(11-20) Ti3Pt3Ge2Si surface (P3m1), 8.4 Å thick layer by GGA-PBEsol => E_vac − E_CBM 4.00 eV
(10-10) α-LiIO3 surface, 14.0 Å thick layer by GGA-PBEsol => E_vac − E_CBM 3.13 eV
ordered GeS0.5Se0.5 (P21/m), two-dimensional crystal, 2L by rVV10 => E_vac − E_CBM 3.60 eV
(010) ordered Cd0.75Hg0.25Te surface (Cm), 9.2 Å thick layer by GGA-PBEsol => E_vac − E_CBM 3.94 eV
Sb3GaSe4Te2 (Cm), two-dimensional crystal, layer number N = 1 by DFT-LDA (remark: doubtful) => E_vac − E_CBM 4.61 eV
(100) ordered PbS0.8Se0.2 surface (C2/m), 18.5 Å thick layer by r²SCAN => E_vac − E_CBM 3.79 eV
r-BN, two-dimensional crystal, layer number N = 1 by HSE => E_vac − E_CBM 1.00 eV; vs measured: BN (cubic, F-43m): electron affinity -0.3 eV
1T-HfSe2 (P-3m1), sheet, 3 layers by r²SCAN+rVV10 => E_vac − E_CBM 5.10 eV
Ga4AlAs5 (Imm2), (100) surface, 8.1 Å film by HSE06@PBE => E_vac − E_CBM 3.73 eV
beta-Ge3N4 (P63/m), (0001) surface, 7.7 Å film by GGA-PBEsol => E_vac − E_CBM 5.24 eV
gallium nitride GaN (R-3m), (11-20) surface plane, 9.4 Å thick layer by PBE+D3(BJ) => E_vac − E_CBM 3.62 eV; vs measured: GaN (P63mc): electron affinity 4.11 eV (n-type)
BiSbTe3 (C2/m), two-dimensional crystal, layer number N = 1 by HSE06@PBE => E_vac − E_CBM 4.03 eV
Ca2PbO4 (Pbam), (010) surface, 14.6 Å film by r²SCAN => E_vac − E_CBM 3.22 eV
lithium niobium oxide LiNbO3 (C2/c), (001) surface plane, 9.8 Å thick layer by GGA-PBEsol => E_vac − E_CBM 3.50 eV; vs measured: LiNbO3 (R3c): electron affinity 1.5 eV
(11-20) rhombohedral CsGeBr3 surface (R3m), 16.0 Å thick layer by GGA-PBE => E_vac − E_CBM 3.53 eV
potassium yttrium carbide KYC4 (C2/m), (010) surface plane, 9.7 Å thick layer by GGA-PBE => E_vac − E_CBM 3.04 eV
yttrium scandium indium nitride Y3Sc2InN6, (010) surface slab, thickness ≈ 7 Å, indexed as {110} in the underlying tetragonal cell, La substituted for the outermost Y by r²SCAN => E_vac − E_CBM 1.44 eV
strontium sulfide SrS, (001) surface slab, thickness ≈ 9 Å, Ba substituted for the outermost Sr by HSE => E_vac − E_CBM 1.26 eV
lithium zinc phosphide LiZnP, (110) surface slab, roughly 8 angstroms thick by PBEsol+D3(BJ) => E_vac − E_CBM 2.77 eV
ordered InGa0.5Al0.5Se3 (Cm), two-dimensional crystal, 2L by HSE06@PBE (remark: doubtful) => E_vac − E_CBM 3.96 eV
CdHgSSe (P3m1), (11-20) surface, 8.5 Å film by GGA-PBEsol => E_vac − E_CBM 4.56 eV
InGa2P3 (P3m1), (11-20) surface, 3.9 Å film by HSE06@PBE => E_vac − E_CBM 3.42 eV
Pt3Se2S4, two-dimensional crystal by HSE => E_vac − E_CBM 4.34 eV
(110) rocksalt BaS surface (Fm-3m), 9.1 Å thick layer by GGA-PBE => E_vac − E_CBM 1.73 eV; vs measured: BaS (cubic, Fm-3m): electron affinity 0.84 eV (800 K)